Computed values

Compound, Symmetry, System, Theory, Remark, Shortest Ta–Ta bond length at peak stress among bonds present in the unstrained crystal [Å], max. Ta-Ta interatomic distance at max. stress (zero-strain neighbor list) [Å]
elemental tantalum, Im-3m, "relaxed [111] tensile loading at a fixed hydrostatic pressure of 4 GPa, with the pressurized crystal as the stress and strain reference", r²SCAN, the structure may change to another form before the highest stress; past the first instability in r2SCAN, 2.77, 3.91